Simulation summary

When neutral He(i) in PdYAs in P4/nmm (24 atoms per supercell) is calculated with PBEsol, the near-Fermi-level density of states (DOS, window half-width ≈ 0.4 eV) is 0.172 states/eV per atom.

When Y(V) in D022 Al3V (on 1 of 9 sublattice sites) is calculated with PBEsol, the near-Fermi-level density of states (DOS, window half-width ≈ 0.4 eV) is 0.342 states/eV per atom.

When Ba substituting for Ti in C15 TiCo2 in Fd-3m (1 in 8) is calculated with r2SCAN+SOC, the near-Fermi-level density of states (DOS, window half-width ≈ 0.4 eV) is 1.296 states/eV per atom.

When neutral Nb(Fe) (next to 6 Fe, 4 Nb and 2 Y) in Fe8Nb3Y in P3m1 (36 atoms per supercell) is calculated with r2SCAN, the near-Fermi-level density of states (DOS, window half-width ≈ 0.4 eV) is 0.792 states/eV per atom, the DOS spin polarization near E_F is 14.18 %, the total spin moment m_s of the cell is 46.9 Bohr magnetons and the highest spin moment of any atom is 2.663 Bohr magnetons.

When a neutral Ta-on-W antisite in TaNbWMo in Cmm2 (36-atom cell) is calculated with optB88-vdW (remark: doubtful), the near-Fermi-level density of states (DOS, window half-width ≈ 0.4 eV) is 0.722 states/eV per atom.

We ran HSE06 on neutral Mg(La) (site 2 of 4) in Sn2La9Mg in P4/mmm (24 atoms per supercell) and found that its near-Fermi-level density of states (DOS, window half-width ≈ 0.4 eV) is 1.013 states/eV per atom.

When Te(As) in Co3AsO8 in R-3m (on 1 of 4 sublattice sites) is calculated with OFR2, the near-Fermi-level density of states (DOS, window half-width ≈ 0.4 eV) is 0.648 states/eV per atom, the DOS spin polarization near E_F is -47.96 %, the total spin moment m_s of the cell is 6.999 Bohr magnetons and the highest spin moment of any atom is 0.487 Bohr magnetons.

We ran r2SCAN on ordered Ta1.75Nb0.25C in Pm and found that its near-Fermi-level density of states (DOS, window half-width ≈ 0.4 eV) is 0.234 states/eV per atom, its Hill-averaged shear modulus G_H is 155.5 GPa, its Young's modulus (Voigt–Reuss–Hill average) is 391.2 GPa, its mixing enthalpy with respect to Pnma Nb2C and Pnma Ta2C is 2.793 meV/atom, its Poisson's ratio from the Hill-averaged bulk and shear moduli is 0.258 and its v_L (polycrystal) is 5.815 km/s.

We ran r2SCAN on Ni2PdCoSi4 in Pm and found that its near-Fermi-level density of states (DOS, window half-width ≈ 0.4 eV) is 0.267 states/eV per atom.

When Co substituting for Ni (site 2 of 3) in PdNi6 in R-3m (4.17% Co) is calculated with PBEsol, the near-Fermi-level density of states (DOS, window half-width ≈ 0.4 eV) is 1.457 states/eV per atom, the DOS spin polarization near E_F is -66.85 %, the total spin moment m_s of the cell is 17.94 Bohr magnetons and the highest spin moment of any atom is 1.838 Bohr magnetons.

When Ir substituting for Cu in triclinic CuWO4 in P-1 (1 in 4) is calculated with PBEsol (remark: not the ground state), the near-Fermi-level density of states (DOS, window half-width ≈ 0.4 eV) is 0.410 states/eV per atom, the DOS spin polarization near E_F is -50.07 %, the total spin moment m_s of the cell is 1.997 Bohr magnetons and the highest spin moment of any atom is 0.452 Bohr magnetons.

When neutral N(i) in VTi3Te8 in R-3m (24 atoms per supercell) is calculated with rVV10, the near-Fermi-level density of states (DOS, window half-width ≈ 0.4 eV) is 0.570 states/eV per atom, the DOS spin polarization near E_F is 22.53 %, the total spin moment m_s of the cell is 2.078 Bohr magnetons and the highest spin moment of any atom is 1.453 Bohr magnetons.